DFT results

NiKPS4 (P4_2/mnm, tetragonal) by r²SCAN+rVV10 -> one-dimensional rms displacement of K atoms at 298 K 0.194 angstrom, one-dimensional rms displacement of Ni atoms at 298 K 0.146 angstrom, one-dimensional rms displacement of P atoms at 298 K 0.154 angstrom, one-dimensional rms displacement of S atoms at 298 K 0.168 angstrom